Task: estimate the r2SCAN on HSE06 geometries result for Hf-site Ti adjacent to a N interstitial defect in monoclinic HfO2 (charge 0, spin 1/2, about C1 symmetry, nucleus: Ti with 7 O at 1.94 to 2.54 Å and 1 N at 2.04 Å, part of the defect, 2.04 Å from the atom with the most spin) (remark: this charge is never the stable one).
Answer: Voronoi atomic spin population ρ -0.041 electrons

Task: estimate the r2SCAN on HSE06 geometries result for Si-site Rh in 3C-SiC (space group F-43m) (3C polytype, charge 0, spin 1/2, about C3v symmetry, nucleus: C with 4 Si at 1.88 to 1.89 Å, 4.78 Å from the atom with the most spin, mean of 3 alike).
Answer: Voronoi atomic spin population ρ 0.012 electrons

Task: estimate the DD-PBE0 on HSE06 geometries result for Hf-site W adjacent to Hf-site Y in HfZrO4 (space group Pc) (polar orthorhombic phase, Hf and Zr in alternate (001) planes, charge 0, spin 1/2, about C1 symmetry, nucleus: W with 7 O at 1.89 to 2.25 Å, part of the defect and with the most spin).
Answer: Voronoi atomic spin population ρ 0.737 electrons

Task: estimate the r2SCAN on HSE06 geometries result for a substitutional Bi atom adjacent to a substitutional Zn atom in diamond cubic Si (space group Fd-3m) (charge 0, spin 1/2, about Cs symmetry, nucleus: Si with 4 Si at 2.35 to 2.36 Å, 6.05 Å from the atom with the most spin, mean of 2 alike) (remark: probably depends on the cell's size).
Answer: Voronoi atomic spin population ρ 0.025 electrons

Task: estimate the r2SCAN on HSE06 geometries result for La-site Hf adjacent to La-site Y in hexagonal La2O3 (charge 0, spin 1/2, about C1 symmetry, nucleus: Y with 5 O at 2.22 to 2.43 Å, part of the defect, 3.58 Å from the atom with the most spin).
Answer: Voronoi atomic spin population ρ 0.062 electrons

Q: What does DD-PBE0 on HSE06 geometries give for Ti-site Mo in rutile (TiO2) (charge -1, spin 3/2, about D2h symmetry, nucleus: Mo with 6 O at 2.05 to 2.06 Å, part of the defect and with the most spin)?
A: The Voronoi atomic spin population ρ is 2.053 electrons.